Computed values

1. Ta (100) [Im-3m] grown on Bi2Ti4O11 (100) [C2/c]: r²SCAN+rVV10 (remark: this method failed a lab check: work of separation) work of separation 2.90 J/m²
2. Mo0.5W0.5S2 on WSSe: HSE06 with r²SCAN's spin-orbit shift computed lower sheet's gap 1.90 eV, computed upper sheet's gap 2.05 eV
3. Fddd Ag2SeO4(011) on Pm-3m BaSnO3(110): r²SCAN+rVV10 with HSE06 band edges valence offset (film less substrate) 0.216 eV, conduction offset (film less substrate) -0.334 eV
4. bilayer with phosphorene on top of PtS2: r²SCAN+rVV10 with HSE06 band edges electron barrier from the lower sheet into the upper 0.336 eV
5. Ag2BaSnS4 (010) [I222] contacted by Hf (10-10) [P63/mmc]: r²SCAN+rVV10 with HSE06 band edges (remark: this method failed a lab check: a barrier's change between two metals on one substrate) electron barrier 0.542 eV, hole barrier 0.778 eV
6. NbRh3 (110) [Pm-3m] grown on CaZnF4 (101) [I41/a], coincidence cell 2: r²SCAN+rVV10 shortest distance across 1.95 Å, interface dipole 0.0579 eV
7. P-1 CaGe2O5(100) on R-3m YOF(01-12), fit 2: r²SCAN+rVV10 with HSE06 band edges valence offset (film less substrate) -0.722 eV, conduction offset (film less substrate) -2.71 eV
8. ScAs (100) [Fm-3m] grown on BaO2 (001) [I4/mmm], coincidence cell 2: r²SCAN+rVV10 (remark: this method failed a lab check: work of separation) work of separation 0.645 J/m²